| crystal | case | theory | remark | zero-point correction to the forward barrier (with hydrogen) [eV] | zero-point correction to the forward barrier (with deuterium) [eV] | zero-point correction to the reverse barrier (with hydrogen) [eV] | zero-point correction to the reverse barrier (with deuterium) [eV] | zero-point correction to the reaction energy (with hydrogen) [eV] | zero-point correction to the reaction energy (with deuterium) [eV] |
|---|---|---|---|---|---|---|---|---|---|
| SiO2 on biaxially strained Si0.5Ge0.5(001) (in-plane lattice constant of Si) | Si dangling bond (backed by two Si and one Ge, a centre of the Pb family) near the interface, 0.9 Å into the Si0.5Ge0.5 from interface 1, total charge 0, reaction: Si-Cl + H2O → Si-OH + HCl | r2SCAN | one path at one site in one model; only H's modes are counted, with one too many at the saddle; not checked against measurements | -0.031 | -0.022 | 0.082 | 0.058 | -0.113 | -0.080 |
| an As dangling bond (backed by one As, one Ga and one In) near the interface of Al2O3 on As-terminated In0.5Ga0.5As(001) | 1.4 Å into the In0.5Ga0.5As from interface 2, the lower As-terminated (001) face of In0.5Ga0.5As against Al2O3, total charge 0, reaction: among the atoms of As-H + HF, a step that breaks As-H, As-H and Al-F and forms As-F and H-H | r2SCAN | one path at one site in one model; a more direct path may be much lower; the end is hardly a minimum; more than one step, with one saddle converged; only H's modes are counted, with one too many at the saddle; not checked against measurements | -0.044 | -0.031 | 0.000 | 0.000 | -0.044 | -0.031 |
| vacant O site near the junction of Al2O3 with the (001) surface of Ge | 2.5 Å into the amorphous Al2O3 from interface 1, the upper (001) face of Ge against Al2O3, total charge +1, reaction: H in the O vacancy → the vacancy + H on a nearby anion | r2SCAN | one path at one site in one model; more than one step, with one saddle converged; only H's modes are counted, with one too many at the saddle; not checked against measurements | 0.069 | 0.049 | -0.041 | -0.029 | 0.111 | 0.078 |
| O-vacancy defect close to the Al2O3 (amorphous)/SnO(001) heterointerface | 1.7 Å into the amorphous Al2O3 from interface 1, total charge 0, reaction: the O vacancy + H2 → 2 H on its cations | r2SCAN+rVV10 | one path at one site in one model; only H's modes are counted; not checked against measurements | -0.049 | -0.035 | -0.107 | -0.076 | 0.058 | 0.041 |
| normal Si-O bond near the interface of a-Y2O3 on a-SiO2 | 0.7 Å into the amorphous SiO2 from interface 1, total charge 0, reaction: among the atoms of Si-O + a free H atom, a step that breaks Y-O, Y-O and Si-O and forms Y-O, Y-O, Y-O and O-H | r2SCAN | one path at one site in one model; a more direct path may be much lower; an end point may not be fully relaxed; may include a change elsewhere in the stack; only H's modes are counted; not checked against measurements | -0.003 | -0.002 | -0.236 | -0.167 | 0.233 | 0.165 |
| N vacancy in the near-interface region of SiO2 on polar-face Al0.25Ga0.75N | 0.7 Å into the Al0.25Ga0.75N from interface 2, the N face, (000-1), of Al0.25Ga0.75N against SiO2, total charge +1, reaction: among the atoms of the N vacancy + H2, a step that breaks Al-H, Ga-H, Ga-H and Si-H and forms Al-H, Ga-H, Ga-H and Si-H | r2SCAN | one path at one site in one model; a more direct path may be much lower; only H's modes are counted; not checked against measurements | 0.000 | 0.000 | 0.000 | 0.000 | 0.000 | 0.000 |
| O vacancy in the near-interface region of SiO2 on polar-face GaN | 5.5 Å into the amorphous SiO2 from interface 2, the N face, (000-1), of GaN against SiO2, total charge 0, reaction: Si-Si + H2 → Si-H + H-Si | r2SCAN | one path at one site in one model; may include a change elsewhere in the stack; only H's modes are counted; not checked against measurements | 0.031 | 0.022 | -0.121 | -0.086 | 0.153 | 0.108 |
| regular Si-O bond near the SiO2/4H-SiC(11-20) interface | 0.2 Å into the 4H-SiC from interface 1, total charge 0, reaction: Si-O + H2 → Si-H + H-O | r2SCAN | one path at one site in one model; only H's modes are counted, with one too many at the saddle; not checked against measurements | 0.218 | 0.154 | 0.025 | 0.018 | 0.193 | 0.137 |